DFT results

r2SCAN gives an O atom (bonded to 1 In, 1 Ga and 2 Zn; 2.76 Å from the defect) at interstitial H (charge -1; as H on metal; nearest metals Zn at 1.8 Å, Ga at 1.8 Å, In at 2.1 Å, In at 2.7 Å and Zn at 3.1 Å) in non-crystalline InGaZnO4 (remark: such values missed their lab check; a learned potential made the glass; usually not the lowest form at this charge) a quadrupole coupling C_Q of ¹⁷O of -3.18 MHz and a field-gradient asymmetry η of 0.74.